Relaxed structures from a DFT study of Bi on Ge's site at the perfect screw dislocation in Ge (Fd-3m)

They can include metastable forms and reference structures, such as a clean host or a free molecule. Learned potentials proposed many of the starting structures, and made any amorphous part.

The defect in the dipole's cell (BiGe575, net moment 1 μB), relaxed in r2SCAN:
576
Lattice="21.2816 -19.7002 2.0054 20.7081 19.7002 -2.014 0 0 16.0607" pbc="T T T"
Ge 30.172 10.255 -0.997
Ge 27.837 9.487 -0.769
Ge 13.868 6.899 -0.659
Ge 13.876 9.357 -0.724
Ge 25.52 6.201 -0.562
Ge 16.193 10.2 -0.581
Ge 23.177 10.288 -0.564
Ge 25.49 13.592 -0.602
Ge 18.555 6.136 -0.488
Ge 20.869 6.982 -0.477
Ge 20.86 9.442 -0.519
Ge 16.196 12.661 -0.549
Ge 23.17 12.749 -0.511
Ge 18.509 13.506 -0.468
Ge 18.586 3.679 -0.343
Ge 18.488 15.965 -0.328
Ge 20.791 16.823 -0.306
Ge 14.189 -0.475 0.049
Ge 16.446 0.378 -0.036
Ge 40.813 0.404 0.011
Ge 20.721 19.278 -0.05
Ge 5.84 0.473 0.088
Ge 30.065 0.549 0.286
Ge 25.696 -3.675 0.369
Ge 14.113 -2.938 0.372
Ge 5.715 2.921 0.372
Ge 36.072 3.624 0.402
Ge 27.991 -2.806 0.47
Ge 33.757 2.759 0.537
Ge 8.048 3.67 0.625
Ge 11.826 -6.295 0.749
Ge 11.835 -3.875 0.668
Ge 8.046 6.149 0.729
Ge 30.451 -6.986 0.854
Ge 31.351 6.974 0.889
Ge 10.361 9.416 1.006
Ge 31.358 9.434 0.958
Ge 9.473 -6.985 1.089
Ge 10.361 6.949 1.09
Ge 32.783 -6.233 1.208
Ge 32.878 -3.775 1.153
Ge 28.994 6.29 1.218
Ge 12.699 10.185 1.239
Ge 28.978 3.872 1.295
Ge 26.677 10.293 1.292
Ge 7.067 -2.773 1.442
Ge 12.753 2.797 1.404
Ge 15.053 6.103 1.398
Ge 17.367 9.398 1.444
Ge 24.351 9.474 1.426
Ge 26.676 12.76 1.353
Ge 15.024 13.476 1.449
Ge 15.072 3.642 1.55
Ge 22.042 6.168 1.538
Ge 17.373 6.939 1.492
Ge 24.356 7.015 1.458
Ge 19.683 10.242 1.488
Ge 19.674 12.701 1.534
Ge 21.986 13.547 1.522
Ge 4.753 -3.64 1.568
Ge 35.154 -2.939 1.58
Ge 26.702 2.931 1.584
Ge 10.754 -0.567 1.674
Ge 19.76 2.856 1.7
Ge 22.065 3.708 1.677
Ge 21.956 16.004 1.669
Ge 34.974 -0.491 1.879
Ge 26.62 0.469 1.898
Ge 17.538 -0.455 2.032
Ge 24.366 -0.395 1.984
Ge 2.294 0.439 1.991
Ge 12.971 0.37 1.965
Ge 19.838 0.403 1.977
Ge 37.299 0.373 1.998
Ge 6.975 -0.339 2.118
Ge 20.041 -16.842 2.277
Ge 22.346 -15.988 2.296
Ge 22.222 -3.7 2.289
Ge 17.59 -2.912 2.271
Ge 24.524 -2.844 2.326
Ge 22.317 -13.531 2.432
Ge 19.95 -7.003 2.434
Ge 22.263 -6.158 2.441
Ge 15.284 -3.756 2.381
Ge 37.257 2.826 2.358
Ge 4.545 3.74 2.386
Ge 17.655 -12.766 2.478
Ge 24.63 -12.694 2.508
Ge 17.645 -10.305 2.528
Ge 24.621 -10.236 2.538
Ge 19.962 -9.463 2.48
Ge 15.299 -6.213 2.522
Ge 15.335 -13.607 2.574
Ge 26.926 -6.947 2.607
Ge 29.088 -3.718 2.595
Ge 10.624 -2.892 2.614
Ge 12.984 -9.496 2.739
Ge 26.936 -9.4 2.678
Ge 12.987 -7.046 2.743
Ge 32.545 3.644 2.675
Ge 29.266 -6.173 2.803
Ge 9.201 3.008 2.759
Ge 32.545 6.114 2.816
Ge 30.058 0.632 2.947
Ge 9.104 0.598 3.047
Ge 30.175 10.268 3.024
Ge 33.993 -7.06 3.237
Ge 8.3 -6.128 3.168
Ge 30.183 3.039 3.225
Ge 11.55 6.111 3.169
Ge 8.316 -3.654 3.286
Ge 11.552 3.642 3.314
Ge 27.844 7.023 3.293
Ge 13.87 9.393 3.3
Ge 27.845 9.483 3.279
Bi 31.602 -2.838 3.357
Ge 13.874 6.927 3.363
Ge 16.194 10.209 3.436
Ge 23.174 10.279 3.45
Ge 25.486 13.58 3.4
Ge 18.548 6.128 3.524
Ge 25.522 6.205 3.462
Ge 20.863 6.976 3.534
Ge 20.857 9.435 3.493
Ge 16.19 12.667 3.471
Ge 23.168 12.738 3.501
Ge 36.299 -3.767 3.599
Ge 3.55 -2.836 3.636
Ge 16.264 2.815 3.616
Ge 25.537 3.748 3.589
Ge 18.503 13.515 3.55
Ge 38.603 -2.911 3.703
Ge 23.235 2.894 3.706
Ge 18.575 3.669 3.668
Ge 18.482 15.975 3.693
Ge 20.785 16.828 3.713
Ge 27.942 -0.343 3.849
Ge 38.538 -0.453 3.947
Ge 3.382 -0.392 3.988
Ge 21.001 -0.422 4.015
Ge 16.307 0.369 3.985
Ge 23.284 0.439 3.985
Ge 34.005 0.408 4.035
Ge 40.84 0.404 3.995
Ge 20.698 19.281 3.994
Ge 13.988 -0.491 4.099
Ge 5.639 0.46 4.069
Ge 23.523 -16.807 4.276
Ge 18.864 -16.03 4.32
Ge 18.757 -3.733 4.295
Ge 21.06 -2.877 4.268
Ge 18.786 -6.19 4.435
Ge 25.709 -3.645 4.406
Ge 14.11 -2.939 4.386
Ge 5.713 2.923 4.389
Ge 36.085 3.665 4.432
Ge 18.831 -13.568 4.463
Ge 25.807 -13.503 4.519
Ge 21.148 -12.723 4.451
Ge 21.136 -10.263 4.49
Ge 23.454 -9.422 4.531
Ge 16.473 -7.03 4.517
Ge 23.444 -6.959 4.476
Ge 28.019 -2.773 4.529
Ge 31.737 -0.309 4.473
Ge 14.165 -12.785 4.631
Ge 16.478 -9.489 4.553
Ge 25.763 -6.112 4.571
Ge 11.778 -3.688 4.644
Ge 33.77 2.833 4.592
Ge 28.129 -12.688 4.692
Ge 14.163 -10.33 4.696
Ge 28.127 -10.23 4.704
Ge 7.992 3.859 4.681
Ge 11.78 -6.167 4.75
Ge 8.001 6.279 4.76
Ge 30.458 -6.985 4.896
Ge 31.357 6.954 4.894
Ge 30.459 -9.449 4.96
Ge 10.366 9.425 5.024
Ge 31.355 9.42 4.968
Ge 9.466 -6.966 5.115
Ge 10.356 6.965 5.098
Ge 32.828 -6.33 5.241
Ge 29.04 6.158 5.254
Ge 12.699 10.194 5.289
Ge 26.659 10.317 5.305
Ge 7.076 -2.815 5.423
Ge 29.036 3.68 5.366
Ge 15.052 6.086 5.41
Ge 24.345 9.473 5.442
Ge 26.659 12.772 5.371
Ge 32.948 -3.923 5.476
Ge 12.764 2.757 5.45
Ge 17.372 6.933 5.508
Ge 24.347 7.014 5.474
Ge 17.368 9.395 5.458
Ge 19.686 10.24 5.501
Ge 19.679 12.701 5.545
Ge 15.027 13.479 5.477
Ge 21.995 13.551 5.534
Ge 4.759 -3.66 5.568
Ge 35.186 -2.929 5.637
Ge 26.706 2.926 5.602
Ge 15.08 3.619 5.569
Ge 22.034 6.171 5.552
Ge 9.072 0.551 5.688
Ge 19.752 2.857 5.71
Ge 22.057 3.713 5.687
Ge 21.968 16.011 5.68
Ge 26.826 0.479 5.888
Ge 17.532 -0.459 5.997
Ge 35.199 -0.465 5.952
Ge 6.857 -0.387 5.982
Ge 24.508 -0.389 5.997
Ge 19.814 0.402 5.964
Ge 37.457 0.383 6.023
Ge 12.854 0.324 6.129
Ge 2.291 0.438 6.059
Ge 20.049 -16.843 6.288
Ge 22.355 -15.994 6.307
Ge 22.232 -3.689 6.313
Ge 17.581 -2.913 6.277
Ge 22.327 -13.534 6.445
Ge 15.278 -3.762 6.4
Ge 24.539 -2.836 6.363
Ge 37.285 2.829 6.367
Ge 4.542 3.741 6.399
Ge 17.664 -12.747 6.497
Ge 24.642 -12.691 6.523
Ge 17.652 -10.29 6.546
Ge 19.969 -9.451 6.499
Ge 19.957 -6.993 6.453
Ge 15.298 -6.219 6.529
Ge 22.271 -6.148 6.46
Ge 15.347 -13.579 6.603
Ge 24.631 -10.233 6.553
Ge 26.945 -6.95 6.619
Ge 9.202 2.875 6.626
Ge 12.977 -9.496 6.723
Ge 26.957 -9.417 6.687
Ge 12.977 -7.036 6.707
Ge 29.277 -3.667 6.652
Ge 32.511 3.645 6.726
Ge 29.271 -6.134 6.828
Ge 10.625 -3.021 6.777
Ge 32.525 6.119 6.843
Ge 30.172 10.254 7.033
Ge 10.725 -0.612 7.062
Ge 31.744 -0.595 7.058
Ge 8.279 -6.125 7.193
Ge 11.53 6.105 7.175
Ge 33.989 -7.051 7.316
Ge 8.276 -3.656 7.334
Ge 31.617 -3.017 7.275
Ge 11.512 3.632 7.297
Ge 27.832 7.035 7.258
Ge 13.88 9.351 7.311
Ge 27.837 9.485 7.263
Ge 30.199 2.886 7.395
Ge 13.87 6.894 7.372
Ge 25.49 13.592 7.428
Ge 18.556 6.136 7.541
Ge 25.521 6.198 7.469
Ge 20.861 9.442 7.511
Ge 16.195 10.2 7.451
Ge 23.177 10.288 7.466
Ge 16.198 12.66 7.487
Ge 23.171 12.748 7.519
Ge 36.324 -3.764 7.638
Ge 3.572 -2.839 7.641
Ge 16.282 2.822 7.641
Ge 25.531 3.741 7.607
Ge 20.869 6.982 7.553
Ge 18.511 13.506 7.564
Ge 38.616 -2.906 7.74
Ge 23.224 2.894 7.712
Ge 18.586 3.679 7.686
Ge 18.499 15.964 7.711
Ge 20.799 16.824 7.727
Ge 33.884 0.344 7.916
Ge 23.275 0.437 7.948
Ge 38.544 -0.453 8.018
Ge 3.523 -0.391 8.01
Ge 20.975 -0.422 8.003
Ge 27.848 -0.385 8.016
Ge 16.446 0.377 7.993
Ge 40.823 0.409 8.041
Ge 20.726 19.279 7.982
Ge 14.188 -0.476 8.079
Ge 5.84 0.473 8.117
Ge 23.517 -16.805 8.302
Ge 18.88 -16.017 8.333
Ge 18.747 -3.727 8.308
Ge 21.051 -2.875 8.281
Ge 18.777 -6.186 8.449
Ge 25.747 -3.663 8.419
Ge 14.111 -2.939 8.402
Ge 30.051 0.57 8.359
Ge 5.715 2.921 8.402
Ge 36.08 3.633 8.436
Ge 18.843 -13.56 8.476
Ge 25.81 -13.501 8.543
Ge 21.156 -12.719 8.461
Ge 21.143 -10.261 8.503
Ge 23.459 -9.42 8.544
Ge 16.463 -7.029 8.534
Ge 23.448 -6.961 8.491
Ge 16.472 -9.488 8.57
Ge 25.767 -6.124 8.584
Ge 28.066 -2.813 8.562
Ge 33.765 2.774 8.577
Ge 14.15 -12.771 8.652
Ge 14.145 -10.304 8.71
Ge 28.126 -10.211 8.749
Ge 11.833 -3.876 8.698
Ge 8.048 3.67 8.655
Ge 28.123 -12.664 8.759
Ge 11.825 -6.295 8.779
Ge 8.046 6.149 8.759
Ge 30.465 -6.975 8.902
Ge 31.35 6.975 8.921
Ge 30.464 -9.442 8.98
Ge 10.363 9.414 9.036
Ge 31.357 9.435 8.989
Ge 9.472 -6.986 9.119
Ge 10.362 6.948 9.119
Ge 32.78 -6.171 9.261
Ge 28.981 3.866 9.338
Ge 28.995 6.285 9.253
Ge 12.7 10.185 9.266
Ge 26.677 10.293 9.322
Ge 32.796 -3.689 9.388
Ge 12.754 2.795 9.433
Ge 15.055 6.098 9.427
Ge 26.676 12.761 9.383
Ge 7.067 -2.773 9.472
Ge 17.374 6.937 9.522
Ge 24.356 7.015 9.487
Ge 17.369 9.396 9.474
Ge 24.351 9.474 9.456
Ge 19.684 10.241 9.518
Ge 15.02 13.478 9.479
Ge 4.754 -3.64 9.597
Ge 35.128 -2.939 9.633
Ge 26.703 2.925 9.616
Ge 15.072 3.638 9.58
Ge 22.042 6.168 9.568
Ge 19.677 12.699 9.565
Ge 21.988 13.546 9.553
Ge 10.754 -0.568 9.704
Ge 19.758 2.857 9.73
Ge 22.064 3.709 9.706
Ge 21.963 16.003 9.701
Ge 35.009 -0.493 9.934
Ge 26.625 0.462 9.929
Ge 24.369 -0.396 10.015
Ge 2.297 0.441 10.022
Ge 12.971 0.369 9.996
Ge 19.837 0.404 10.006
Ge 37.32 0.379 10.031
Ge 17.537 -0.454 10.062
Ge 6.974 -0.34 10.148
Ge 20.046 -16.836 10.309
Ge 22.351 -15.982 10.328
Ge 22.23 -3.699 10.319
Ge 17.585 -2.911 10.301
Ge 15.281 -3.756 10.411
Ge 24.535 -2.843 10.357
Ge 37.262 2.828 10.392
Ge 4.546 3.741 10.416
Ge 22.323 -13.524 10.463
Ge 17.659 -12.761 10.509
Ge 24.636 -12.684 10.538
Ge 19.965 -9.46 10.51
Ge 19.952 -7.001 10.464
Ge 22.265 -6.156 10.471
Ge 15.339 -13.601 10.605
Ge 17.648 -10.301 10.559
Ge 24.633 -10.224 10.569
Ge 26.954 -6.922 10.64
Ge 15.298 -6.212 10.553
Ge 10.624 -2.893 10.645
Ge 26.95 -9.38 10.709
Ge 29.311 -3.652 10.698
Ge 32.543 3.647 10.708
Ge 12.984 -9.496 10.77
Ge 12.986 -7.046 10.773
Ge 29.291 -6.125 10.84
Ge 9.201 3.007 10.789
Ge 32.544 6.115 10.848
Ge 30.083 0.609 10.981
Ge 9.104 0.598 11.077
Ge 30.174 10.269 11.054
Ge 8.3 -6.128 11.198
Ge 11.55 6.109 11.197
Ge 33.989 -7.06 11.263
Ge 8.316 -3.654 11.316
Ge 30.191 3.017 11.262
Ge 11.553 3.64 11.343
Ge 27.842 7.024 11.324
Ge 13.873 9.385 11.322
Ge 27.844 9.484 11.31
Ge 31.617 -2.891 11.392
Ge 13.876 6.921 11.39
Ge 25.486 13.581 11.431
Ge 25.521 6.206 11.491
Ge 20.858 9.434 11.523
Ge 16.196 10.207 11.464
Ge 23.174 10.279 11.48
Ge 16.191 12.665 11.496
Ge 23.169 12.738 11.531
Ge 36.299 -3.764 11.633
Ge 16.264 2.815 11.647
Ge 25.534 3.749 11.616
Ge 18.548 6.128 11.555
Ge 20.863 6.976 11.564
Ge 18.504 13.513 11.579
Ge 38.604 -2.912 11.735
Ge 3.554 -2.835 11.666
Ge 23.232 2.895 11.736
Ge 18.574 3.669 11.698
Ge 18.489 15.973 11.719
Ge 20.789 16.827 11.743
Ge 27.952 -0.339 11.882
Ge 38.547 -0.454 11.98
Ge 3.382 -0.392 12.019
Ge 20.998 -0.421 12.044
Ge 16.306 0.369 12.016
Ge 23.281 0.44 12.012
Ge 40.845 0.404 12.028
Ge 20.699 19.28 12.026
Ge 13.988 -0.491 12.129
Ge 33.97 0.373 12.054
Ge 5.639 0.46 12.1
Ge 23.525 -16.806 12.307
Ge 18.754 -3.733 12.322
Ge 21.056 -2.877 12.292
Ge 31.751 -0.566 12.329
Ge 18.867 -16.026 12.352
Ge 25.733 -3.642 12.429
Ge 14.109 -2.939 12.417
Ge 5.713 2.922 12.42
Ge 18.834 -13.566 12.494
Ge 25.808 -13.503 12.548
Ge 21.15 -12.721 12.481
Ge 21.139 -10.26 12.52
Ge 16.472 -7.03 12.547
Ge 23.447 -6.957 12.504
Ge 18.785 -6.19 12.464
Ge 28.047 -2.774 12.541
Ge 36.068 3.646 12.463
Ge 16.478 -9.489 12.583
Ge 23.457 -9.419 12.56
Ge 25.766 -6.109 12.597
Ge 33.75 2.801 12.616
Ge 14.165 -12.786 12.662
Ge 28.129 -12.688 12.721
Ge 14.163 -10.331 12.726
Ge 28.128 -10.231 12.732
Ge 11.777 -3.688 12.675
Ge 7.992 3.858 12.711
Ge 11.78 -6.167 12.781
Ge 8.001 6.277 12.789
Ge 30.465 -6.992 12.914
Ge 31.356 6.956 12.924
Ge 30.458 -9.452 12.99
Ge 31.355 9.421 12.999
Ge 9.466 -6.966 13.146
Ge 10.356 6.961 13.127
Ge 10.365 9.42 13.05
Ge 32.822 -6.305 13.252
Ge 32.845 -3.883 13.314
Ge 29.04 6.158 13.282
Ge 12.7 10.187 13.304
Ge 26.658 10.32 13.335
Ge 29.036 3.679 13.39
Ge 15.052 6.087 13.441
Ge 26.659 12.774 13.402
Ge 7.077 -2.814 13.454
Ge 12.764 2.757 13.48
Ge 17.371 6.933 13.539
Ge 24.346 7.015 13.504
Ge 17.367 9.395 13.487
Ge 24.345 9.474 13.473
Ge 19.686 10.24 13.532
Ge 15.024 13.474 13.501
Ge 4.761 -3.66 13.6
Ge 35.121 -2.944 13.636
Ge 26.702 2.931 13.629
Ge 15.08 3.62 13.599
Ge 22.033 6.172 13.582
Ge 19.679 12.7 13.575
Ge 21.994 13.55 13.564
Ge 9.073 0.551 13.719
Ge 19.751 2.858 13.741
Ge 22.056 3.714 13.717
Ge 21.968 16.01 13.71
Ge 26.819 0.486 13.907
Ge 17.532 -0.458 14.027
Ge 35.19 -0.483 13.964
Ge 6.858 -0.387 14.013
Ge 24.503 -0.386 14.024
Ge 19.814 0.403 13.994
Ge 37.446 0.375 14.046
Ge 2.291 0.436 14.091
Ge 12.854 0.324 14.16
Ge 20.05 -16.843 14.319
Ge 22.355 -15.994 14.338
Ge 22.225 -3.691 14.332
Ge 17.581 -2.912 14.306
Ge 15.278 -3.762 14.43
Ge 24.53 -2.836 14.37
Ge 37.278 2.82 14.395
Ge 4.542 3.739 14.429
Ge 22.326 -13.535 14.476
Ge 17.657 -12.756 14.527
Ge 19.965 -9.455 14.528
Ge 19.954 -6.997 14.482
Ge 22.268 -6.15 14.486
Ge 15.339 -13.594 14.632
Ge 24.641 -12.693 14.553
Ge 17.648 -10.296 14.576
Ge 24.628 -10.236 14.582
Ge 26.941 -6.957 14.644
Ge 15.298 -6.219 14.56
Ge 26.954 -9.422 14.715
Ge 12.977 -7.036 14.737
Ge 29.255 -3.672 14.668
Ge 9.202 2.875 14.657
Ge 32.506 3.64 14.75
Ge 12.977 -9.496 14.753
Ge 29.265 -6.14 14.839
Ge 10.626 -3.021 14.808
Ge 32.523 6.115 14.871
Ge 31.723 -0.608 14.973
Ge 10.726 -0.612 15.092
Ge 8.279 -6.124 15.224
Ge 31.609 -3.023 15.208
Ge 11.529 6.106 15.206
Ge 33.991 -7.062 15.309
Ge 11.512 3.633 15.328
Ge 27.831 7.039 15.285
Ge 8.277 -3.656 15.365
Ge 30.196 2.881 15.418
Ge 36.31 -3.768 15.626
Ge 25.53 3.744 15.636
Ge 3.572 -2.84 15.672
Ge 16.282 2.824 15.673
Ge 23.224 2.895 15.742
Ge 38.606 -2.91 15.753
Ge 33.849 0.327 15.908
Ge 38.531 -0.458 16.044
Ge 3.523 -0.392 16.041
Ge 20.974 -0.422 16.032
Ge 27.836 -0.368 16.04
Ge 23.274 0.438 15.977
Ge 23.517 -16.806 16.333
Ge 18.748 -3.728 16.336
Ge 21.052 -2.876 16.306
Ge 18.874 -16.023 16.362
Ge 18.838 -13.566 16.505
Ge 21.151 -12.724 16.491
Ge 21.137 -10.266 16.533
Ge 23.438 -6.968 16.519
Ge 18.777 -6.188 16.479
Ge 25.808 -13.504 16.573
Ge 16.471 -9.491 16.599
Ge 23.453 -9.426 16.573
Ge 16.463 -7.031 16.564
Ge 25.756 -6.135 16.606
Ge 14.147 -12.775 16.681
Ge 14.144 -10.307 16.74
Ge 28.122 -12.67 16.788
Ge 28.121 -10.217 16.778
Ge 30.46 -9.451 17.006
